r²SCAN + T-matrix and Boltzmann transport run on 3C-SiC (F-43m), substitutional bismuth on the silicon site, charge +1, no free-carrier scattering, 1e20 defects/cm³ (remark: this method missed its lab check on dopants that give free carriers; the defect's scattering is probably a little low) finished: average phonon-defect scattering rate at 2 THz = 5.9 ns⁻¹, average phonon-defect scattering rate at 3 THz = 180 ns⁻¹, average phonon-defect scattering rate at 4 THz = 590 ns⁻¹, average phonon-defect scattering rate at 6 THz = 77 ns⁻¹, average phonon-defect scattering rate at 8 THz = 65 ns⁻¹, average phonon-defect scattering rate at 12 THz = 68 ns⁻¹
ωB97X-D3(BJ) run on gas-phase reaction CH3CH2SH + Si(OCH3)(OSiH3)3 → Si(OH)(OSiH3)3 + CH3CH2SCH3, second reactant: a molecular model of a methoxy group; surface modeled: silica finished: newly formed H–O bond distance in product 1 = 0.96 angstrom, BO_Mayer(H–O) of the new bond in product 1 = 0.93, C–S internuclear separation for the new bond in the second-listed product = 1.80 angstrom, Mayer bond order of the new C-S bond in the second product = 1.03, reaction-site C charge in product 2 (Hirshfeld partitioning) = -0.13 e
DFT (PBEsol) run on Pca2₁ ZrO2 with 3.12% Ca on cation sites, compensated by vacancies on 1.56% of O sites, clamped to the polar phase's (001) plane at -1% biaxial strain, in its own lowest orientation, one quasi-random Zr31CaO63 cell (remark: not checked against measurements) finished: energy relative to the polar orthorhombic Pca2_1 film = 0.0 meV per formula unit
r2SCAN meta-GGA run on a-In–Ga–Zn–O with cation ratio In:Ga:Zn = 5:1:3, Zn atom (with a share of the trapped electrons; neighbours O at 1.88, 1.92, 1.98 and 2.06 Å; nearest metal In at 2.99 Å; 2.23 Å from the defect) at an O vacancy (charge 0; the missing O was bonded to 3 In and 1 Zn; nearest metals In at 1.7 Å, In at 1.9 Å, Zn at 2.2 Å, In at 2.7 Å and In at 3.5 Å) (remark: such values missed their lab check; a learned potential made the glass) finished: nuclear quadrupole coupling constant C_Q of ⁶⁷Zn = 29.5 MHz, asymmetry ηQ of the quadrupole coupling tensor = 0.68
r²SCAN+rVV10 run on a shorted capacitor of polar (Pca21) Hf0.5Zr0.5O2 (001) between Mo(110) electrodes, 8 cation planes thick, ordered alloy, bcc Mo strained to fit the film, abrupt single-domain model, polarization counted from cubic fluorite, with W in place of all the outermost cations and 1 O added for each outermost cation at its top interface, polarized toward the top interface, planes counted from the interface that the polarization points away from (remark: not checked against measurements) finished: Bader charge averaged over the cations in cation plane 1 = 2.45 e, Bader charge averaged over the cations in cation plane 2 = 2.67 e, Bader charge averaged over the cations in cation plane 3 = 2.67 e, Bader charge averaged over the cations in cation plane 4 = 2.67 e, Bader charge averaged over the cations in cation plane 5 = 2.67 e, Bader charge averaged over the cations in cation plane 6 = 2.67 e
ωB97X-D3(BJ) run on gaseous Ga(OEt), name: ethoxogallium finished: Ga–O distance = 1.798 angstrom
transition-state theory on r²SCAN+rVV10 run on bare W(110) slab, tetrakis(tert-butoxo)hafnium adsorbed on a full inhibitor layer of butanal (bound by butanal → C4H7O* + ½ H2; 4.0 per nm²), 1.48 nm² cell (remark: not checked against measurements; with estimated vibrations) finished: log10 of the first-order rate constant for molecular desorption in s⁻¹ at 150 °C = 12.8
LAK on r²SCAN geometries run on a-In–Ga–Zn–O with cation ratio In:Ga:Zn = 3:1:2, H atom (neighbours Zn at 1.84 Å (which has 4 O), In at 2.31 Å (5 O); nearest O at 2.17 and 2.40 Å) with the most spin in its sphere at interstitial H (charge 0; as H on metal; nearest metals Zn at 1.8 Å, In at 2.3 Å, In at 2.8 Å, Zn at 3.0 Å and Ga at 3.1 Å) (remark: a learned potential made the glass; the structure isn't a minimum in HSE06; this form is never the stable one in HSE06) finished: l = 0 component of the spin population in the atom's PAW augmentation sphere = 0.265 electrons
ωB97M-V//ωB97X-D3(BJ) run on gas-phase dissociation CHCl=CHCl⁻ (much stretched) → CHClCH + Cl⁻, parent molecule: (Z)-1,2-dichloroethylene (remark: not checked against measurements) finished: ΔE_diss(0 K) = 0.52 eV
rev-vdW-DF2//r²SCAN+rVV10 run on Si(100)-(2×1), with one H on each dimer atom, reaction Si-H* + SiH3Cl → Si-Cl* + SiH4, 1.18 nm² cell (remark: r2SCAN+rVV10 missed its lab check on barriers) finished: activation barrier from the adsorbed state = 1.60 eV, transition-state energy relative to the separated reactants = 1.34 eV
ωB97M(2) with measured sublimation enthalpies and rev-vdW-DF2's formation energy of the solid run on the reaction W((CH3)3CN)2(N(CH3)2)2(g) + 4 SiH3Cl(g) → WSi2(s) + 2 CH3C(CH2)CH3(g) + 2 CH3NCH2(g) + 2 SiCl2(g) + 5 H2(g) + 2 NH3(g) (remark: the same calculation in ωB97M-V missed its lab check) finished: ΔrH(298 K) = 4.36 eV
B2GP-PLYP-D3(BJ)//ωB97X-D3(BJ) run on dissociative electron attachment to gas-phase PS2 yielding S⁻ and PS (remark: not checked against measurements) finished: Eth (thermochemical, 0 K) = 1.15 eV
r2SCAN meta-GGA run on tetragonal (P42/nmc) ZrO2 co-doped with Ga on 3.12% and Sc on 3.12% of the cation sites, with compensating vacancies on 1.56% of the O sites, stress-free, one quasi-random Zr30GaScO63 cell (remark: the same calculation in r2SCAN+rVV10 missed its lab check) finished: mean static dielectric constant at fixed strain = 49.9, lowest eigenvalue of the clamped static dielectric tensor = 19.4, intermediate principal static dielectric constant (strain-clamped) = 59.8, highest principal static relative permittivity at constant strain = 70.4
HSE06 hybrid DFT run on SiO2 on Si(001) under 1.5% biaxial tension, Si atom (bonded to 1 H at 1.60 Å and 3 Si at 2.33 to 2.35 Å; bonded to the added H; 7.3 Å into the Si from the interface) at interstitial H (charge +1; 8.2 Å into the Si from the interface) in a stack (remark: one small model of the interface) finished: q_IAO(Si) in the ground state = 0.23 e
HSE06+rVV10 on r²SCAN+rVV10 geometries run on single Mo adatom on a free-standing pristine 1T-TiS2 monolayer (remark: not checked against measurements) finished: energy barrier for passing through the monolayer from the landing site = 1.33 eV, Eb for penetration through the sheet, from the most stable site = 1.85 eV
HSE06 ΔSCF on r²SCAN geometries run on indium gallium zinc oxide (InGaZnO4) (P2/m), hydrogen at an interstitial site, Ga and Zn ordered in rows, charge +1, atom: O with 1 H at 0.97 Å, 1 Ga at 1.94 Å and 2 Zn at 2.08 to 2.09 Å, 1.0 Å from the defect (remark: such values missed their lab check) finished: O 1s BE shift referenced to the same crystallographic site in the pristine host = 2.36 eV, O 1s binding energy minus its site-averaged value in the defect-free lattice = 2.43 eV
r2SCAN meta-GGA run on indium gallium oxide (amorphous, 3 In per 1 Ga), O atom (neighbours Ga at 1.84 Å (which has 4 O), In at 2.17 Å (5 O), In at 2.25 Å (5 O), In at 2.42 Å (5 O); 3.09 Å from the defect) at an O vacancy (charge +1; the missing O was bonded to 4 In; nearest metals In at 2.0 Å, In at 2.2 Å, In at 2.3 Å, In at 3.0 Å and Ga at 3.2 Å) (remark: a learned potential made the glass; it may ionize in a larger cell; this form is never the stable one in HSE06) finished: l = 0 component of the spin population in the atom's PAW augmentation sphere = 0.009 electrons, p component of the local spin magnetization in the PAW sphere = 0.045 electrons
LDA on r²SCAN+rVV10 geometries run on free-standing (110) slab of monoclinic (P21/c) HfO2 with 8 cation layers, with 3 × (O replaced by NH) on each face per 38 Å² cell (remark: not checked against measurements) finished: surface energy (mean of both faces, relative to the crystal and free NH3 and H2O at 0 K) = 3.1 J/m^2, excess energy over the bulk monoclinic (P21/c) polymorph and free NH3 and H2O molecules at 0 K = 903.0 meV per cation, substitution energy relative to the clean slab, per O replaced by NH, with NH3 as reactant and H2O as by-product (negative if exothermic) = 1.054 eV
r²SCAN+rVV10 run on layered hexagonal (held flat) AlN with Y on 16.7% of the cation sites, stress-free, one quasi-random Al40Y8N48 cell finished: mean net Bader charge of Al = 2.51 e, mean net Bader charge of Y = 1.96 e, mean net Bader charge of N = -2.42 e
DFT (PBEsol) run on wurtzite GaN co-doped with Sr (4.17% of cation sites) and Ti (4.17% of cation sites), stress-free, one quasi-random Ga44Sr2Ti2N48 cell (remark: not checked against measurements) finished: ε11^S (static, ⊥ c) = 10.85, low-frequency dielectric constant for E ∥ c, clamped cell = 12.22
r²SCAN-D4/SMD//B3LYP-D4 with no outer waters run on aqueous conversion of [Ti(C2H4NO2)(OH)3(H2O)] (distorted octahedral, singlet, ligand bound by 1 amine N and 1 carboxyl O) to [Ti(C2H4NO2)(OH)3] (trigonal bipyramidal, singlet, ligand bound by 1 amine N and 1 carboxyl O), balanced by liquid water; ligand, in any protonation state: glycinate (remark: not checked against measurements) finished: ΔG⦵ at 25 °C = 10.6 kJ mol⁻¹
transition-state theory on r²SCAN+rVV10 (no better than guessing on published processes) run on clean Mo(110) surface versus an a-SiO2 surface with 4.1 OH groups per nm², initial uptake of triethylaluminium with no inhibitor, precursor at 10 Pa (remark: this method missed its lab check on sticking probabilities; first steps on ideal surfaces, not a film's selectivity; one patch of a glass that a learned potential made; the slab has a lower form; this approach missed its lab check on selectivity; uptake on Mo(110) may be too high) finished: log10 uptake rate on Mo(110) minus log10 uptake rate on SiO2 at 150 °C = 0.0, log10 uptake rate on Mo(110) minus log10 uptake rate on SiO2 at 250 °C = 0.0, log10 uptake rate on Mo(110) minus log10 uptake rate on SiO2 at 350 °C = 0.0
transition-state theory on r²SCAN+rVV10 (no better than guessing on published processes) run on clean W(110) vs. a-Si3N4 bearing 4.3 NH2/nm² and 4.3 NH/nm², initial uptake of HfCl4 after the inhibitor bis(dimethylamino)dimethylsilane (100 Pa; a full layer wherever it stays), precursor at 10 Pa (remark: this method missed its lab check on sticking probabilities; first steps on ideal surfaces, not a film's selectivity; one patch of a glass that a learned potential made; the slab has a lower form; this approach missed its lab check on selectivity; uptake on Si3N4 may be too high; uptake on W(110) is rough) finished: log10 uptake rate on W(110) minus log10 uptake rate on Si3N4 at 150 °C = -3.5
LDA on r²SCAN geometries run on Ru (P63/mmc), γ-line for a rigid shift of 1/3[1-100] on the (0001) plane, under 3% tensile strain along the plane's normal, counting the work against that constant stress (remark: not checked against measurements) finished: unstable stacking fault energy γ_usf with relaxation only normal to the slip plane = 874 mJ/m², generalized stacking fault energy (GSFE) at the end of the slip path, relaxed only normal to the fault plane = 545 mJ/m²